Si dangling bond back-bonded to two Si and one O near the HfO₂/Si(001) interface, 0.4 Å into the Si from interface 1, the upper (001) face of Si against HfO2, total charge 0, reaction: Si-H + NH3 → Si-NH2 + H2 by DFT (r2SCAN) (remark: one path at one site in one model; the products have a lower arrangement; not checked against measurements) => energy of the final state relative to the neutral passivated site alone and NH3 in the gas 0.12 eV